First-principles data

## amorphous SiO2 with 1.4 free OH per nm², one impact of a neutral 25 eV Ne atom, incident along the normal, on a line that passes 0.34 Å from O 0.6 Å below the top and 1.46 Å from Si 1.2 Å below the top, slab at 0 K, at the moment of the greatest force on the projectile
DFT-r2SCAN results
remark: not checked against measurements; one trajectory, not a mean; a learned potential made the glass
potential energy (relative to the slab at rest and the projectile far away): 11.56 eV

## hydroxylated monoclinic HfO2(-111), with 2.3 terminal OH and 2.3 bridging OH per nm², after 4.6 exchanges per nm² of OH for F, one impact of a neutral 25 eV Ar atom, incident along the normal, aimed at a point 0.1 Å from the highest Hf atom, on a line that passes 1.88 Å from F 0.6 Å above the top and 0.10 Å from Hf 0.4 Å below the top, slab at 0 K, at the moment of the greatest force on the projectile
PBEsol on r2SCAN geometries results
remark: not checked against measurements; one trajectory, not a mean
potential energy (relative to the slab at rest and the projectile far away): 20.00 eV

## bare W(110), one impact of a neutral 25 eV Xe atom, incident along the normal, aimed at a point 0.1 Å from the highest W atom, on a line that passes 0.10 Å from W at the top and 1.48 Å from W 2.1 Å below the top, slab at 0 K, at the moment of the greatest force on the projectile
PBEsol on r2SCAN geometries results
remark: not checked against measurements; one trajectory, not a mean
potential energy (relative to the slab at rest and the projectile far away): 15.08 eV

## single-layer WS2, one impact of a neutral 25 eV Ar atom, at normal incidence, lateral offsets 1.08 Å from S at the top and 1.12 Å from W 1.6 Å down from the top, surface at 0 K, at F_max on the projectile
DFT-r2SCAN results
remark: not checked against measurements; one trajectory, not a mean
potential energy (relative to the slab at rest and the projectile far away): 10.82 eV

## Si(100)-(2×1) with Br-saturated dimers (1 Br on each dimer Si), one impact of a neutral 25 eV Br atom, normal incidence, impact parameter 0.93 Å to Br (2.1 Å above the top) and 0.70 Å to Si (at the top), slab at 0 K, at the instant of peak force on the projectile
RPBE on r2SCAN geometries results
remark: not checked against measurements; one trajectory, not a mean
potential energy (relative to the slab at rest and the projectile far away): 9.38 eV

## clean Mo(110) surface, one impact of a neutral 25 eV He atom, impact along the surface normal, target point offset 0.1 Å from the highest Mo, initial lateral distances 0.10 Å to top Mo and 1.47 Å to subsurface Mo (2.1 Å deep), substrate temperature 0 K, at the time of maximum force on the incident particle
RPBE on r2SCAN geometries results
remark: not checked against measurements; one trajectory, not a mean
potential energy (relative to the slab at rest and the projectile far away): 24.10 eV

## clean Ru(0001) surface, one impact of a neutral 25 eV H atom, 0 K slab, normal-incidence trajectory whose line lies 0.77 Å from one Ru at the top and 1.30 Å from another Ru 2.0 Å under the top, taken at the projectile's force maximum
RPBE on r2SCAN geometries results
remark: not checked against measurements; one trajectory, not a mean; leaves out the loss to the electrons, which may be larger
potential energy (relative to the slab at rest and the projectile far away): 18.79 eV

## clean Cu(111) surface, one impact of a neutral 50 eV Ar atom, configuration of maximum force on the projectile, approach at 55° from perpendicular, extrapolated incoming path passing two first-layer Cu atoms at 1.03 and 1.82 Å, target temperature 0 K
DFT-r2SCAN results
remark: not checked against measurements; one trajectory, not a mean
potential energy (relative to the slab at rest and the projectile far away): 13.63 eV